## Si(100)-(2×1), with one F on each dimer atom, etch step F2(g) → F (on a further Si) + F (on the site's own Sn and its neighbour Si), with the surface's Sn-Si parted (the first reaction of F2 near the Sn-Si back bond of (*Si)2(*SiF)SnF; Sn in place of the reacting Si atom), 1.18 nm² cell
r2SCAN+rVV10 results
shift in the cell's outward dipole moment in the adsorbed-product state, referenced to the surface before the step: -0.03 e Å

## bare α-quartz SiO2(0001), closed by siloxane bridges, reaction ZrCl4 → ZrCl3* + Cl* (dissociative adsorption), 1.44 nm² cell
r2SCAN+rVV10 results
remark: another bond may react more easily; may be largely strain
Δμ⊥ of the cell (outward), products adsorbed relative to the surface before the step: -0.56 e Å

## H-terminated Ge(100)-(2×1) (one H per dimer atom), etch step (*Ge)2GeF2 + HF(g) + NH3(g) → (*Ge)GeF3 + *GeH + NH3(g) (HF breaking the Ge-Ge back bond, with NH3 as the proton's relay; once the site has reacted with 1 HF), simulation box with 1.28 nm² in-plane area
r2SCAN+rVV10 results
Δμ$_{⊥}$ per cell (outward positive, post-step minus pre-step surface, any gas product gone): -0.13 e Å

## (2×1)-reconstructed Si$_{0.5}$Ge$_{0.5}$(100) surface with each dimer atom terminated by one hydrogen atom, etch step (*Ge)2(*SiH)Ge• + NF3(g) → (*Ge)2(*SiH)GeF + NF2(g) (the dangling bond taking F from NF3), simulation box with 1.22 nm² in-plane area
r2SCAN+rVV10 results
remark: one random arrangement of the alloy
μ$_{⊥}$(TS) − μ$_{⊥}$(initial surface) per cell, positive toward the vacuum: -0.02 e Å
Hirshfeld (stockholder) charge of the reacting germanium atom in the activated complex: 0.05 e
Hirshfeld (stockholder) charge of the reacting nitrogen atom in the activated complex: 0.20 e
Hirshfeld (stockholder) charge of the reacting fluorine atom in the activated complex: -0.14 e
Δμ$_{⊥}$ per cell (outward positive, post-step minus pre-step surface, any gas product gone): -0.21 e Å